First-principles data

We ran HSE06+D3(BJ) on interstitially incorporated O close to where an amorphous HfO2 film meets a single layer of MoS2 (0.0 Å into the monolayer MoS2 from interface 2, bonded to 1 Hf + 1 S at charge 0, bonded to 1 Hf + 1 S at charge -2) (remark: one site in one model; a metastable level; includes a wider rearrangement of the stack; not converged with the cell's size; this method missed its lab check) and found that its vertical transition level εv(-1 → -2) above the monolayer MoS2 valence band maximum is 2.34 eV, its Franck-Condon shift in the final state of the -1 → -2 charge transition is 0.39 eV, its vertical transition level εv(-2 → -1) above the monolayer MoS2 valence band maximum is 1.60 eV, its Franck-Condon shift in the final state of the -2 → -1 charge transition is 0.34 eV and its mass-weighted displacement ΔQ between charge states -1 and -2 is 4.7 amu^½ Å.